| compound | space group | case | theory | remark | result | observed |
|---|---|---|---|---|---|---|
| Fe3CrNb2 | P6_3/mmc | - | PET-OMat-S (machine-learned potential) | - | lowest optical phonon frequency at Γ (imaginary shown as negative) 75.70 1/cm | - |
| Ti3Se4 | C2/m | at 2 gigapascals | DFT (PBEsol) | doubtful | magnetic moment per atom 0.00 μ_B/atom | - |
| C23H11F5Te2S2 | P-1 | - | rVV10 | - | bulk modulus K 13 GPa | - |
| TaBAsO | P4/nmm | at the lattice parameters of VBAsO | PBEsol+SOC | - | DOS within ~0.2 eV of E_F 0.674 states/eV per atom | - |
| Hf3Nb2O10 | R-3m | - | DFT (PBEsol) | doubtful: the average over energy may be far from the value at the Fermi level itself, and can even change the other way | DOS within ~0.4 eV of E_F 0.613 states/eV per atom | - |
| Cr5Mo | Cmmm | - | DFT (PBEsol) | - | DOS within ~0.2 eV of E_F 0.698 states/eV per atom | - |
| Ni2La3N6 | I4/mmm | at 3 gigapascals | SevenNet-l3i5 (machine-learned potential) | - | V/N 13.1 A^3/atom | - |
| GaMnMoC | P-3m1 | - | DFT (r2SCAN) | - | magnetic moment per atom 0.60 μ_B/atom | - |
| alpha-Ti | - | sheared by +6.75% between the [0001] and [11-20] axes | PBEsol+DMFT | - | largest screened d-shell local moment in the paramagnetic phase 0.143 μ_B; maximum instantaneous local moment of a d shell 1.681 μ_B; quasi-particle mass in units of the bare band mass 1.216 | - |
| FeOsBaO6 | P-31m | - | MS-B86bl | - | DOS within ~0.4 eV of E_F 0.394 states/eV per atom; spin polarisation of the electronic states near the Fermi level -26.60 %; largest on-site spin moment 2.195 μ_B | - |
| PtAgRu6 | P2/m | - | DFT (PBEsol) | - | formation energy 0.18 eV atom⁻¹ | - |
| Sr2IrO4 | P4/mmm | -3% biaxial strain in the (100) plane, other dimensions held | MACE-MPA-0 (machine-learned potential) | - | E(ε) − E(0) 19.36 meV per atom; average in-plane normal stress (+ tensile, − compressive) -6.493 GPa | - |
| GaRu2V | Pm-3m | - | DFT (PBEsol) | - | V/N 13.3 A^3/atom | - |
| GaRu8 | I4/mmm | - | DFT (r2SCAN) | - | bulk modulus K 288 GPa | - |
| RbMnPO4 | P21 | - | DFT (r2SCAN) | - | calculated k-mesh bandgap (can be wider than the actual bandgap, values under 0.1 eV given as 0) 3.00 eV | - |
| Ge3S4Te2 | P3m1 | - | PBEsol+D3(BJ) | - | calculated band-gap energy 0.00 eV | - |
| ZnNi8 | I4/mmm | uniaxial strain ∥ [110]: +2% | SOGGA | - | magnetic moment per atom 0.41 μ_B/atom | - |
| Ta3W2CN4 | P3m1 | - | DFT (PBEsol) | - | DOS within ~0.2 eV of E_F 0.233 states/eV per atom | - |
| anatase TiO2 | I41/amd | +1% biaxial strain in the (001) plane | DFT (PBEsol) | - | a 3.811 Å; length of lattice vector c 9.423 Å; density 3.876 g cm⁻³; average nearest-neighbor distance 1.944 Å; shortest Ti nearest-neighbour distance 1.944 Å; distance from titanium to the furthest atom in its first coordination sphere 1.974 Å | unstrained TiO2 (anatase, I41/amd): a = 3.78, c = 9.51 Å (single crystal), density = 3.87 g/cm³ |
| MgScIr4 | F-43m | - | DFT (LDA) | - | V/N 15.9 A^3/atom | - |
| Nb3TiHf2C2 | P3m1 | - | PET-OMat-S (machine-learned potential) | - | elastic modulus C44 24.79 GPa; Poisson's ratio (Voigt–Reuss–Hill average) 0.447 | - |
| Ni9InSn2 | P4/mmm | - | DFT (PBEsol) | - | magnetic moment per atom 0.04 μ_B/atom | - |
| LuIn2 | P6/mmm | - | DFT (r2SCAN) | - | V/N 24.2 A^3/atom | - |
| HfAg3KTe4 | P-43m | - | DFT (PBEsol) | - | lowest optical phonon frequency at Γ (imaginary shown as negative) 37.64 1/cm; relative permittivity ε_r (electronic contribution, averaged over directions) 6.142; long-wavelength refractive index n_∞ averaged over polarisation directions 2.478; optical birefringence (extraordinary minus ordinary) 0.000 | - |